Formula & Symmetry & System & Method & Remark & Vertical photoionization energy (electron release from charge -2) [eV] \\
\hline
cubic Y2O3 & Ia-3 & Ni-for-Y substitution, yttrium site having 6 oxygen neighbours, mean distance 2.28 Å, excess of spin-up over spin-down worth 2 μB at charge -1 and 1 μB at charge -2, charge -1 relaxed to a metastable form & DD-r2SCAN & such values missed their lab check & 2.96 \\